First-principles data

* the reaction Ru(acac)2(CO)2* → Ru(acac)(CO)2* + acac* on Ru(0001) precovered with 5.7 NH per nm², 1.59 nm² cell, acac: acetylacetonate: harmonic transition-state theory on r2SCAN+rVV10//rev-vdW-DF2 (remark: the same calculation in rev-vdW-DF2 missed its lab check on clean surfaces' barriers; any barrier to entering the layer is left out; DFT didn't follow the whole path; may be too fast, as any rise to the separated fragments isn't counted) log10(reaction probability per collision from the gas) at 300 °C, site blocking by the layer ignored 0.0
* AlFI2* → AlFI* + I* on Al/Rh-terminated RhAl(110): harmonic transition-state theory on RPBE//rev-vdW-DF2 log10 of the reactive sticking probability at 300 °C 0.0
* reaction Rh(acac)(cod)* → Rh(CH3C(O)CHC(CH2)O)(cod)* + H* on Rh(111) precovered with 10.2 H per nm², 1.57 nm² cell, acac: acetylacetonate, cod: 1,5-cyclooctadiene: harmonic transition-state theory on optB88-vdW//rev-vdW-DF2 (remark: the same calculation in rev-vdW-DF2 missed its lab check on clean surfaces' barriers; any barrier to entering the layer is left out; may be too fast, as any rise to the separated fragments isn't counted) log10(reaction probability per collision from the gas) at 300 °C, site blocking by the layer ignored 0.0
* AlH(CH3)2* → AlH(CH3)* + CH3* on CH3-precovered, Al-terminated θ-CuAl2(001) (6.8 CH3/nm²), A = 1.46 nm²: harmonic transition-state theory on RPBE//rev-vdW-DF2 (remark: the saddle has no imaginary mode on a rigid slab; the surface itself rearranges; the layer rearranges into a higher form than its reference, and a lower one may exist) log10(reaction probability per collision from the gas) at 300 °C, site blocking by the layer ignored -17.3
* the reaction MoO2Cl2* → MoO2Cl* + Cl* on Si-terminated tetragonal MoSi2(112) precovered with 8.1 Cl per nm², 1.24 nm² cell: harmonic transition-state theory on RPBE//rev-vdW-DF2 (remark: the layer has a lower arrangement that the search missed; the surface itself rearranges; the layer rearranges into a higher form than its reference, and a lower one may exist; may include a further rebuilding of the surface; no saddle was found on the path; may be too fast, as any rise to the separated fragments isn't counted) log10(reaction probability per collision from the gas) at 300 °C, site blocking by the layer ignored -25.9
* HCOOH* → HCOO* + H* on Mo(110) precovered with 10.7 F/nm², A = 1.12 nm²: harmonic transition-state theory on rev-vdW-DF2 (remark: this method missed its lab check on clean surfaces' barriers; the layer has a lower arrangement that the search missed; the barrier may be too high, as the path starts above the reactants' lowest state; any barrier to entering the layer is left out) log10(reaction probability per collision from the gas) at 300 °C, site blocking by the layer ignored 0.0
* MoCl5(ads) → MoCl4(ads) + Cl(ads) on Mo3Si(110) (Si termination, I precoverage 5.2 nm⁻²), A = 1.35 nm²: harmonic transition-state theory on r2SCAN+rVV10//rev-vdW-DF2 (remark: the same calculation in rev-vdW-DF2 missed its lab check on clean surfaces' barriers; any barrier to entering the layer is left out; may be too fast, as any rise to the separated fragments isn't counted) log10(reaction probability per collision from the gas) at 300 °C, site blocking by the layer ignored 0.0
* BH3* → BH2* + H* on Ir(111) precovered with 7.8 F/nm², A = 1.03 nm²: harmonic transition-state theory on optB88-vdW//rev-vdW-DF2 (remark: the same calculation in rev-vdW-DF2 missed its lab check on clean surfaces' barriers; any barrier to entering the layer is left out; no saddle was found on the path) log10(reaction probability per collision from the gas) at 300 °C, site blocking by the layer ignored 0.0
* dissociation of SiH2Cl2* into SiH2Cl* and Cl* on the Si-terminated C54 TiSi2(111) surface precovered with 8.8 Br atoms/nm², A = 1.36 nm²: harmonic transition-state theory on rev-vdW-DF2 (remark: this method missed its lab check on clean surfaces' barriers; the layer has a lower arrangement that the search missed; the surface itself rearranges; counts from the reactant's rearranged layer; the top may be too high, as its layer is in a higher form than the reactant's; the search may have missed a lower arrangement of the layer; may include a further rebuilding of the surface; the layer is metastable; only an estimate, as no saddle converged) log10(reaction probability per collision from the gas) at 300 °C, site blocking by the layer ignored -26.7
* reaction Ni(acac)2* → Ni(acac)* + acac* on Al/Ni-terminated NiAl(110) precovered with 2.4 CH3 per nm², 1.64 nm² cell, acac: acetylacetonate: harmonic transition-state theory on optB88-vdW//rev-vdW-DF2 (remark: the same calculation in rev-vdW-DF2 missed its lab check on clean surfaces' barriers; any barrier to entering the layer is left out; only an estimate, as no saddle converged; may be too fast, as any rise to the separated fragments isn't counted) log10(reaction probability per collision from the gas) at 300 °C, site blocking by the layer ignored 0.0
* AlBr3(ads) → AlBr2(ads) + Br(ads) on the W(110) surface: harmonic transition-state theory on r2SCAN+rVV10//rev-vdW-DF2 (remark: the same calculation in rev-vdW-DF2 missed its lab check on barriers) log10 of the reactive sticking probability at 300 °C 0.0